Simulation summary

Formula  Space group  Case  Method  Computed smallest direct gap [eV]
Cd3TeS2  Cmc21  +3.6% uniaxial strain along [100], other dimensions held  GGA-PBEsol  0.791
Sn₂SSe  -  sheet, uniaxially strained in-plane by +0.8%, normal to a shortest lattice vector  GGA-PBEsol  1.156